Task: estimate the binary-encounter-Bethe (BEB) theory on Hartree-Fock orbitals with an ωB97M-V threshold result for gaseous WCl5(SH) (name: pentachloro(sulfanyl)tungsten) (remark: not checked against measurements; Hartree-Fock's electronic state may differ from DFT's).
Answer: total electron-impact ionization cross section at 12 eV 0.324 Å², total electron-impact ionization cross section at 15 eV 2.40 Å², total electron-impact ionization cross section at 20 eV 7.78 Å², total electron-impact ionization cross section at 30 eV 15.1 Å², total electron-impact ionization cross section at 50 eV 21.1 Å² and total electron-impact ionization cross section at 70 eV 22.2 Å²

Task: estimate the CCSD(T)//ωB97X-D3(BJ) result for dissociative electron attachment to gas-phase IrBr(CO)2 yielding Ir(CO)2⁻ + Br (remark: not checked against measurements).
Answer: thermochemical onset at 0 K 1.26 eV

Task: estimate the r2SCAN+rVV10 result for the reaction NH3(g) + H* → NH2* + H2(g) (exchange with a surface group; the molecule's H atom bonds to the surface group's H atom, and the rest of the molecule stays on the surface) at a surface Ga atom on otherwise clean GaN(11-20) (1.14 nm² cell) (remark: the saddle covers only a later part of the step).
Answer: net charge of the reacting Ga atom from Bader analysis of the transition state 1.70 e and net charge of the reacting N atom from Bader analysis of the transition state -1.25 e

Task: estimate the optB88-vdW//rev-vdW-DF2 result for the reaction Ti(CH3)2Cp2* → Ti(cyclo[CCHCHCHCH])(CH3)2(Cp)* + H* on Si-terminated TiSi(210) (axes b < c < a) (remark: the same calculation in rev-vdW-DF2 missed its lab check).
Answer: barrier height from the adsorbed reactant to the transition state 1.22 eV and apparent activation barrier, referenced to the gas-phase reactant 0.04 eV

Task: estimate the a collision-limit estimate on ωB97M(2)//PBE0-D3(BJ) result for the gas-phase reaction Y(OtBu)3 → Y(OtBu)2 + OtBu (remark: not checked against measurements).
Answer: upper bound on log10(k∞/s⁻¹) at 200 °C -32.3, upper bound on log10(k∞/s⁻¹) at 300 °C -23.3 and upper bound on log10(k∞/s⁻¹) at 400 °C -17.0

Task: estimate the HISS result for the N_O defect in amorphous Ga2O3 (at an O site with original Ga–O bond lengths of 1.82, 1.87 and 2.16 Å) (remark: a learned potential made the glass; not checked against measurements, and a related check on crystals missed; one site in one model).
Answer: transition level ε(1+/1−) measured down from the CBM 1.96 eV and transition level ε(1+/1−) measured from the VBM 2.52 eV

Task: estimate the LAK result for an oxygen vacancy in a TaN(001)/a-Al2O3/TaN(001) electrode stack (N = 8.0×10¹³ cm⁻², 1.9 Å from the electrode's outermost plane at interface 1, site with 2 Al and 1 Ta bonds) (remark: one site in one model; includes a wider rearrangement of the stack; another form of the defect shifts it differently; only its sign was checked against measurements).
Answer: electron barrier shift (positive for an increase in effective work function) 0.36 eV

Q: What does DFT (LDA) give for anatase-phase TiO2 with 1 Ti replaced by Ga and 1 O replaced by Cl in a cell of 8 formula units (space group P1, lowest-energy configuration sampled, fully relaxed at zero pressure, a ≤ b in the parent anatase frame, single domain, strain held fixed, 0 K) (remark: the same calculation in r2SCAN+rVV10 missed its lab check)?
A: The dielectric constant along a between fields of ±1 MV/cm is 28.3, the field-induced polarization along a at 1 MV/cm (stiffer sense) is 2.40 μC/cm², the ESD at 1 MV/cm along a (stiffer bias polarity) is 1.19 J/cm³, the polarization change ΔP along a under 1 MV/cm applied in the dielectrically softer sense is 2.44 μC/cm² and the energy stored per unit volume at 1 MV/cm along a, in the more easily polarised sense is 1.22 J/cm³.

Q: What does transition-state theory on r2SCAN on r2SCAN+rVV10 geometries give for one HF molecule in H-free amorphous silicon oxycarbide with 9 at.% C (Si42C10O64 model) (remark: not checked against measurements; the glass is a bond-switching model; for the intact gas, which may also react with the glass; uncertain by an order of magnitude or more; a real film may be far more permeable; in some cells a lower path may be missing, or one of the path's saddles is unconfirmed, so the barrier may be too low)?
A: The common logarithm of the infinite-dilution permeability in mol m⁻¹ s⁻¹ Pa⁻¹ at T = 200 °C (median of 5 supercells) is -14.9, the common logarithm of the infinite-dilution permeability in mol m⁻¹ s⁻¹ Pa⁻¹ at T = 400 °C (median of 5 supercells) is -14.9 and the common logarithm of the infinite-dilution permeability in mol m⁻¹ s⁻¹ Pa⁻¹ at T = 900 °C (median of 5 supercells) is -14.8.

Q: What does B3LYP-D4/C-PCM give for the aqueous oxidation of the Si-H bond of Si(OSiH3)3-H (a cluster model of silicon's native oxide) by H2O2 with HCl (3 further explicit waters, etchant at 1 mol/L, its parts already together, multistep oxidation) (remark: this method missed its lab check)?
A: The Gibbs free energy at 25 °C of the upper point relative to the lower point (points taken from the ωB97M-V barrier) is 114.1 kJ mol⁻¹.

Task: estimate the rev-vdW-DF2 result for the reaction TiF4* → TiF3* + F* on Al-terminated γ-TiAl(110) (remark: this method puts whole depositions too far uphill).
Answer: reaction energy E_rxn, non-interacting separate adsorbates 0.86 eV

Task: estimate the ωB97X-D3(BJ) result for gaseous [(CuBr)2]⁻ (doublet, rearranged, anion of: copper monobromide dimer).
Answer: least positive Hirshfeld partial charge among the copper atoms -0.22 e, maximum Cu partial atomic charge (Hirshfeld) 0.12 e, least positive Hirshfeld partial charge among the bromine atoms -0.52 e, maximum Br partial atomic charge (Hirshfeld) -0.38 e, lowest Hirshfeld spin population on a single Cu atom 0.07 and highest Hirshfeld spin population among the copper atoms 0.83

Q: What does r2SCAN ΔSCF give for Ti(Hf) in ordered Hf0.5Zr0.5O2 [No. 7] (polar orthorhombic phase, Hf and Zr in alternate (001) planes, charge 0, atom: O with 1 Hf at 2.08 Å, 2 Zr at 2.09 to 2.21 Å and 1 Ti at 2.41 Å, 2.4 Å from the defect) (remark: such values missed their lab check)?
A: The O 1s core-level shift relative to the same site in the perfect crystal is -0.34 eV, the O 1s BE shift referenced to the mean over O sites in the pristine host is -0.11 eV, the initial-state contribution to the O 1s core-level shift relative to the same site in the perfect crystal is -0.22 eV and the final-state contribution to the O 1s core-level shift relative to the same site in the perfect crystal is -0.12 eV.

Task: estimate the r2SCAN-D4//ωB97X-D3(BJ) result for the gas-phase dissociative electron attachment e⁻ + GeMe(OH)2 → GeMe(OH) + OH⁻ (remark: not checked against measurements).
Answer: thermochemical onset at 0 K 1.23 eV

Task: estimate the HSE06 at r2SCAN's lattice result for the B(Si)–C(i) pair in Si (charge +1, C3v symmetry, local vibrational mode: the highest of 2, mainly a stretch of C-B) (remark: the structure may be metastable in r2SCAN).
Answer: harmonic vibrational frequency (64-site supercell, single k-point) 1433 1/cm

Task: estimate the LAK on r2SCAN geometries result for an O atom (bonded to 2 In, 1 Ga and 1 Zn; 3.01 Å from the defect) at an O vacancy holding one H (charge -1; as H on metal; the missing O was bonded to 1 Ga and 2 Zn; nearest metals Zn at 1.6 Å, Ga at 1.6 Å, Zn at 2.2 Å, Zn at 2.6 Å and In at 3.3 Å) in amorphous In-Ga-Zn oxide (In:Ga:Zn = 2:1:1) (remark: such values missed their lab check; a learned potential made the glass; the structure isn't a minimum in HSE06; it may ionize in a larger cell; metals trap two of the electrons, and in HSE06 such forms are almost never as stable as charge +1).
Answer: C_Q (e²qQ/h) of ¹⁷O 2.61 MHz

Q: What does HSE06 on r2SCAN geometries give for an O atom (bonded to 2 Ga and 1 Zn; 1.95 Å from the defect) at interstitial H (charge -1; as a hydroxyl; nearest metals Zn at 2.5 Å, Zn at 2.7 Å, Zn at 2.8 Å, Ga at 2.9 Å and Ga at 3.0 Å) in amorphous Ga-Zn oxide (Ga:Zn = 1:2) (remark: such values missed their lab check; a learned potential made the glass; it may ionize in a larger cell; metals trap two of the electrons, and in HSE06 such forms are almost never as stable as charge +1)?
A: The C_Q (e²qQ/h) of ¹⁷O is 3.74 MHz.

Q: What does transition-state theory on ωB97M(2)//PBE0-D3(BJ) give for the gas-phase reaction Ga(OtBu)3 → Ga(OH)(OtBu)2 + Me2C=CH2 (remark: not checked against measurements)?
A: The decadic logarithm of k∞ in s⁻¹ at a temperature of 200 °C is -12.7, the decadic logarithm of k∞ in s⁻¹ at a temperature of 300 °C is -7.9 and the decadic logarithm of k∞ in s⁻¹ at a temperature of 400 °C is -4.5.

Q: What does rev-vdW-DF2 give for the reaction Ta((CH3)3CN)(N(CH3)2)2* → Ta(N(CH3)2)2* + (CH3)3CN* on N-terminated ε-TaN(10-11) (remark: the saddle has no imaginary mode on a rigid slab)?
A: The TS Ta···N distance (bond cleavage) is 3.40 angstrom, the Bader charge on the adsorbate in the transition state (net) is -0.37 e and the zero-point vibrational energy correction to the forward reaction barrier is -0.01 eV.

Task: estimate the DFT-HSE06 result for a Ga DB backed by three As atoms near the In0.5Ga0.5As(110)/Al2O3 interface (d = 0.8 Å from interface 2 into In0.5Ga0.5As, lower In0.5Ga0.5As(110)/Al2O3 interface) (remark: one site in one model; shallow levels aren't counted).
Answer: thermodynamically stable charge state for all Fermi levels in the In0.5Ga0.5As gap 1 e

Q: What does ωB97X-D3(BJ) give for gaseous CBrI3⁺ (doublet, rearranged, cation of: bromotriiodomethane)?
A: The C partial atomic charge (Hirshfeld) is -0.10 e, the Br partial atomic charge (Hirshfeld) is 0.12 e, the least positive Hirshfeld partial charge among the iodine atoms is 0.19 e, the maximum I partial atomic charge (Hirshfeld) is 0.40 e, the net Hirshfeld spin population at the C site is 0.03 and the net Hirshfeld spin population at the Br site is 0.00.

Q: What does CCSD(T)//ωB97X-D3(BJ) give for the H⁻ + CF3CCF2 channel in DEA to gaseous CF3CH=CF2 (parent molecule: 1,1,3,3,3-pentafluoropropene) (remark: not checked against measurements)?
A: The thermochemical onset at 0 K is 4.35 eV.

Task: estimate the PBEsol on r2SCAN+rVV10 geometries result for perovskite SrTiO3 with 1 Ti replaced by Zr in a supercell of 4 formula units (P4 phase, (001) film, biaxial strain of -3%, a ≤ b in pseudocubic notation) (remark: this method missed its lab check; for one orientation of the dopants).
Answer: a-axis high-frequency permittivity ε_∞ 5.74, ε^∞_bb 5.74 and ε^∞_cc 5.34

Q: What does LAK on r2SCAN geometries give for an In atom (bonded to 5 O; to 6 O without the defect; 2.37 Å from the defect) at an O vacancy (charge 0; the missing O was bonded to 2 In and 2 Zn; nearest metals In at 2.0 Å, Zn at 2.0 Å, Zn at 2.1 Å, In at 2.4 Å and Zn at 3.4 Å) in amorphous In-Zn-O with In:Zn = 1:2 (remark: such values missed their lab check, which had only other elements; a learned potential made the glass; it may ionize in a larger cell)?
A: The quadrupole coupling constant C_Q of ¹¹⁵In is -267 MHz.